Computed values

* CaPdBi in Pnma: DFT (r2SCAN) wavelength at the reflectance minimum 720 nm, minimum reflectance of the dip 31 %
* Sr2LaInSe5 in Cmc21: r2SCAN+rVV10 electric field gradient V_zz at La -1.96 ×10²¹ V/m², asymmetry parameter of the electric field gradient at La 0.62, abs(C_Q) for La 9.77 MHz, highest NQR transition frequency for La 2.01 MHz, electric field gradient V_zz at In 11.2 ×10²¹ V/m², asymmetry parameter of the electric field gradient at In 0.80